Formula & Space group & System & Method & Remark & Result \\
\hline
gas-phase SnBr2I fragmenting into SnBrI and atomic bromine & - & - & PBE0-D3(BJ)//ωB97X-D3(BJ) & not checked against measurements & bond dissociation energy (BDE) at 0 K 1.62 eV \\
hydroxylated m-ZrO2(-111) at a bridging OH coverage of 4.5 nm⁻² & - & surface O atom (bonded to 3 Zr, and to Zr of the adsorbate; 0.8 Å below the adsorbate-free surface's top heavy atom) beside the adsorbed product of the step O-H* + ZrCp(NMe2)3 → O-Zr(C5H5)(NMe2)2* + HNMe2, adsorption density 0.75 nm⁻² & r2SCAN ΔSCF on r2SCAN+rVV10 geometries & its lab check passed, but had no case like this; the product may have lower forms & binding energy Eb of the oxygen 1s level with respect to the vacuum level of the surface without adsorbates (calibrated to one measured line) 534.59 eV; O 1s binding energy shift relative to the substrate peak -0.07 eV; O 1s CLS in the initial-state approximation, relative to the substrate peak 0.02 eV; screening component of the substrate-referenced oxygen 1s binding-energy shift -0.09 eV \\
the aqueous equilibrium [In(H2O)6]³⁺ + C2H4NO2⁻ ⇌ [In(C2H4NO2)(H2O)4]²⁺ + 2 H2O & - & ligand, in any protonation state: glycinate & LC-ωPBE-D3(BJ)/SMD//B3LYP-D4 with no outer waters & the same calculation in ωB97M-V/SMD missed its lab check; the method's mean absolute error on like measurements is 8.8 log units & log10 of the association constant at 25 °C 20.9 \\
bare tungsten(110) & - & reaction Zr(NMe2)4 → C8H23N4Zr* + H* (by C-H scission; Zr(NMe2)4 = tetrakis(dimethylamido)zirconium) at a full inhibitor layer of butanethiol (bound by BuSH → C4H9* + S* + ½ H2; 2.7 per nm²), less one molecule per cell,, lateral cell area 1.48 nm², under 10 Pa of gas & transition-state theory on r2SCAN+rVV10 & not checked against measurements; from a constrained structure, not a true saddle; other bonds change too; the top may be a constrained point on the way into the layer; with estimated vibrations & decadic logarithm of the reverse reaction rate constant, k in s⁻¹, at 250 °C 4.5; decadic logarithm of the reaction probability per incident molecule at 250 °C -1.4 \\
a-InGaZnO (In:Ga:Zn = 3:1:1) with one O atom replaced by N & - & mean value over the sites & DFT (r2SCAN) & a learned potential made the glass; not checked against measurements, and a related check on crystals missed; the sites that gave a value needn't be typical & O-vacancy filling reaction energy vs. ½N2 (q_empty = +2, q_filled = -1, EF at CBM, favorable below zero) 1.68 eV \\
Si(110) covered with hydrogen except at the reacting site & - & band of the antisymmetric Si-H stretch of SiH2 bonded to Cl and Ge (one mode per cell) at the reacting site after the step SiH2Cl2(g) → SiH2Cl* + Cl* (at two bonded surface atoms (bare Ge and bare Ge)), 1.3 nm² surface cell & r2SCAN+rVV10 & the product may have lower forms & average bond length for the stretching mode 1.478 Å; k∥ (Cartesian, interatomic, along the bond) 17.3 eV/Å² \\
the gas-phase dissociation PdCl2⁺ → PdCl⁺ + Cl & - & - & ωB97M-V//ωB97X-D3(BJ) & not checked against measurements & 0 K dissociation energy 1.27 eV \\
the (32-51) twin boundary in hcp Hf & - & - & DFT (PBEsol) & the same calculation in r2SCAN missed its lab check & specific grain boundary energy 0.818 J m-2 \\
polar orthorhombic HfO2 & Pca21 & V_O-Al_Hf, lowest formation energy configuration for each q & hybrid DFT (HSE06) & the supercell may bias an open shell's anisotropy; its two charges lie on unlike sites or axes; not checked against measurements & thermodynamic transition level ε(+1/0) relative to the valence band maximum at a hydrostatic volumetric strain of -1.5% 4.003 eV; thermodynamic transition level ε(+1/0) relative to the valence band maximum at a hydrostatic volumetric strain of +1.5% 4.284 eV; defect level E(+1/0) − Ev, (001) biaxial strain of -2% 4.043 eV; defect level E(+1/0) − Ev, (001) biaxial strain of +2% 4.271 eV; thermodynamic transition level ε(+1/0) relative to the valence band maximum, uniaxial stress along [100] giving -1% strain 4.118 eV; thermodynamic transition level ε(+1/0) relative to the valence band maximum, uniaxial stress along [100] giving +1% strain 4.167 eV \\
cleavage of the Si-O bond in the HSQ model cluster SiH(OSiH3)2-OSiH3 by aqueous F⁻ & - & extra explicit waters: 3, etchant: 1 M, mechanism: associative & ωB97M-V/C-PCM//B3LYP-D4 & this method missed its lab check & Δ‡G at 25 °C (greatest increase from the reactants or any preceding local minimum) 66.5 kJ mol⁻¹; log10 of the pseudo-first-order Eyring rate constant per bond in s⁻¹ at 25 °C and 1 mol/L etchant 1.1 \\
bare Ru(0001) & - & inhibitor layer of CF3COOH (bound by CF3COOH → C2O2F3* + ½ H2), 1.57 nm² cell, 0.6 molecules per nm² & r2SCAN+rVV10 & - & work function 5.34 eV \\
germanium-doped wurtzite Zn0.67Mg0.33O (2.08% of the cation sites) with 2.08% compensating cation vacancies & - & zero pressure, one Zn30Mg16GeO48 SQS & DFT (LDA) & not checked against measurements & k_t² 12.5 % \\
FeB-type HfSi & Pnma & r2SCAN-relaxed structure, b < c < a & HSE06 + Boltzmann transport with a constant relaxation time & the same calculation in r2SCAN missed its lab check on Hall coefficients for a constant mean free path & initial slope dρ_H/dB of the ordinary Hall resistivity for B ∥ a at 295 K (negative if electron-like) -14.6 ×10⁻¹⁰ m³/C; weak-field ordinary Hall coefficient at 295 K with the magnetic field along the b axis -28.1 ×10⁻¹⁰ m³/C; normal Hall coefficient at 295 K in a weak magnetic field parallel to c (negative for n-type conduction) -11.0 ×10⁻¹⁰ m³/C; direction-averaged initial slope dρ_H/dB of the ordinary Hall resistivity at 295 K (negative if electron-like) -17.9 ×10⁻¹⁰ m³/C \\
Sc-substituted polar orthorhombic Hf0.5Zr0.5O2 with Sc on 12.5% of cation sites and 3.12% of the O sites vacant to compensate it & - & (001)-oriented film, ε = -2% (biaxial), one Hf14Zr14Sc4O62 special quasirandom structure, monodomain, x1 along the long cell axis, x3 along P referenced to fluorite & r2SCAN+rVV10 & the polar phase is strongly distorted; functionals disagree widely & clamped-ion piezoelectric constant e33 0.52 C/m2; ionic contribution to the piezoelectric coefficient e33 0.33 C/m2 \\
gas-phase dissociative ionization e⁻ + In(NHMe) → In⁺ + NHMe + 2 e⁻ & - & - & r2SCAN-D4//ωB97X-D3(BJ) & not checked against measurements & thermochemical threshold Eth(0 K) 8.47 eV \\
clean (100) surface of TiN & - & F atom (bonded to Ti of the surface) of reacted hexafluorobutadiene (split into C4F5 (on Ti) and F (on Ti)), adsorption density 0.86 nm⁻² & r2SCAN ΔSCF on r2SCAN+rVV10 geometries & its lab check passed, but had no case like this; other products may be lower & F 1s binding energy (referenced to the Fermi level, calibrated to one measured line) 683.94 eV \\
amorphous In-Ga-Zn oxide (In:Ga:Zn = 2:2:1) & - & In atom (with a share of the trapped electrons; neighbours O at 2.15, 2.19, 2.20 and 2.20 Å; nearest metal Ga at 2.57 Å; 2.91 Å from the defect) at interstitial H (charge -1; as a hydroxyl; nearest metals Ga at 2.3 Å, In at 2.7 Å, Ga at 2.9 Å, In at 2.9 Å and Ga at 2.9 Å) & DFT (r2SCAN) & such values missed their lab check, which had only other elements; a learned potential made the glass; metals trap two of the electrons, and in HSE06 such forms are almost never as stable as charge +1 & ¹¹⁵In nuclear quadrupole coupling constant (C_Q) 239 MHz; η (EFG) 0.75 \\
the gas-phase dissociative ionization e⁻ + Al(allyl)Me2 → AlMe2⁺ + allyl + 2 e⁻ & - & - & B2GP-PLYP-D3(BJ)//ωB97X-D3(BJ) & not checked against measurements & thermochemical threshold Eth(0 K) 8.99 eV \\
Co(C2H5)Cl/Co(0001) & - & - & rev-vdW-DF2 & this method missed its lab check & E_form using solid Co and CH4, HCl and H2 gases as references 0.49 eV \\
gaseous MoF2(NH2) & - & name: amidodifluoromolybdenum & r2SCAN-D4//ωB97X-D3(BJ) & the doublet is spin-contaminated, so the true gap may differ much & electronic energy of the doublet relative to the quartet 0.49 eV \\
wurtzite ZnO alloyed with Mg at 16.7% of the cation sites & - & (0001) film, biaxial strain ε = -1%, one Zn40Mg8O48 quasirandom cell, no domain walls & DFT (LDA) & not checked against measurements & elastic stiffness C11 219 GPa; elastic stiffness C12 138 GPa; elastic stiffness C13 123 GPa; elastic stiffness C33 246 GPa; elastic stiffness C44 37 GPa \\
amorphous SiOCN with 11% H and one added La atom & - & total charge +3, EF halfway between the band edges, sample mean over cells with the metal at each cell's lowest-energy site & r2SCAN+rVV10 on r2SCAN geometries & not checked against measurements; the glass is a bond-switching model & E_sol (ref. bulk La) 0.35 eV; solution energy referenced to the isolated La atom -3.86 eV \\
a-SiO2 (4.1 OH/nm²) & - & methoxo(methyl)bis(methylcyclopentadienyl)hafnium adsorbed on a full inhibitor layer of (dimethylamino)trimethylsilane (bound by SiMe3(NMe2) + H* → SiC3H9* + C2H7N; 2.8 per nm²), surface cell area 1.45 nm² & optB88-vdW//r2SCAN+rVV10 & not checked against measurements; one patch of a glass that a learned potential made; the slab has a lower form & molecular ΔE_ads (negative for binding) -0.97 eV \\
addition reaction MoO2F2 + H2 → MoH(O)(OH)F2 in the gas phase & - & - & ωB97X-D3(BJ) & - & reaction entropy change ΔS at 298 K and a pressure of 1 bar -104.2 J/(mol K); zero-point energy difference (products minus reactants) 21.7 kJ mol⁻¹ \\
bixbyite In2O3 & Ia-3 & interstitial Ag, in the growth that favours it most, with chemical potentials relative to the elements of 0 eV for Ag & r2SCAN with HSE06 band edges + a hydrogenic model with r2SCAN's band mass & a lower state may be missing; not checked against measurements & formation energy (charge 0, Fermi level at VBM) 3.47 eV \\
an O vacancy with added N near the interface of amorphous Al2O3 on amorphous InGa3Zn2O8 & - & 0.7 Å into the amorphous Al2O3 from interface 1 & TASK & one site in one model; shallow levels aren't counted; includes a wider rearrangement of the stack; a charge that is stable in HSE06 wasn't tried in r2SCAN & stable charge state at the VBM of amorphous InGa3Zn2O8 1 e; q at EF = E_CBM of amorphous InGa3Zn2O8 -1 e \\
polar orthorhombic (Pca21) HfO2 with Mg on 3.12% of the cation sites and compensating vacancies on 1.56% of the O sites & - & (111) film at -2% biaxial strain, one quasi-random Hf31MgO63 cell, uniform polarization reversal with the polar and spacer layers swapping roles & DFT (r2SCAN) & the same calculation in r2SCAN+rVV10 missed its lab check; real films switch at far lower fields & ideal coercive field from the steepest point of the switching energy profile, forward 13.0 MV/cm; intrinsic coercive field from max. dE/dP along the path, backward switching 7.8 MV/cm \\
amorphous InGaZnO4 of low density (5.53 g/cm³) & - & In atom (bonded to 6 O at 2.05 to 2.34 Å), defect-free, quenched sample 5 & LAK on r2SCAN geometries & such values missed their lab check, which had only other elements; a learned potential made the glass & ¹¹⁵In nuclear quadrupole coupling constant (C_Q) 141 MHz \\
β-Ga2O3 & C2/m & V_O-Mg_Ga, charge +1, on the O site with 4 Ga at 1.87 to 2.08 Å and the Ga site with 6 O at 1.94 to 2.08 Å, atom: O with 2 Ga at 1.81 Å and 1 Mg at 1.91 Å, 1.9 Å from the defect & DFT (r2SCAN) & - & ground-state Bader charge of O -1.35 e; change in O Bader charge relative to the perfect crystal -0.05 e \\
polar orthorhombic (Pca21) Hf0.5Zr0.5O2 with In on 6.25% of the cation sites and Ta on 6.25% of the cation sites & - & stress-free, one quasi-random Hf14Zr14In2Ta2O64 cell, single domain, axis 1 the long one and 3 along the polarization as counted from fluorite & DFT (LDA) & not checked against measurements & elastic stiffness C11 398 GPa; elastic stiffness C22 399 GPa; elastic stiffness C33 381 GPa; elastic stiffness C23 137 GPa; elastic stiffness C13 126 GPa; elastic stiffness C12 164 GPa \\
hydrogenated amorphous silicon carbonitride (SiCN:H) with 39% H (modelled as Si36N22C28H54) & - & reaction Si-H + HBr → Si-Br + H2 of one molecule with one Si-H bond, at one 1.47 Å bond picked as typical, with the attacked Si bonded to 1 H and 3 N, and the leaving H to 1 Si, with the molecule beside it, before it reacts & r2SCAN+rVV10 & the glass is a bond-switching model & Bader charge on the attacked Si atom 2.98 e; Bader charge of the leaving hydrogen -0.66 e; AIM charge on the bromine atom from the reactant molecule -0.26 e; QTAIM charge of the transferred H atom 0.20 e \\
amorphous organosilica (SiCOH) with a quarter of its siloxane linkages replaced by Si-CH2-Si (represented by Si32C16O48H32) & - & one HCl molecule, at the minimum-energy site of one simulation cell, centre 2.61 Å from the closest atom of the guest-free glass, closest contact H···O = 2.00 Å & rev-vdW-DF2 on r2SCAN+rVV10 geometries & not checked against measurements; the glass is a bond-switching model & gas insertion energy E_ins (w.r.t. the free gas, negative for binding) -0.45 eV \\